When the band of the N-H stretch of weakly hydrogen-bonded NH bonded to two Si (mixed with the antisymmetric N-H stretch of NH2 bonded to Hf and Si; one mode per cell) at the reacting site after the step N-H* + Hf(NEtMe)4 → N-Hf(NEtMe)3* + HNEtMe on β-Si3N4(0001) with 6.0 NH2/nm² and 6.0 NH/nm² (supercell cross-section 1.5 nm²) is calculated with r2SCAN+rVV10 (remark: not checked against measurements; the product may have lower forms), the integrated IR absorption intensity per cell, polarised along the surface normal is 2.1 km/mol.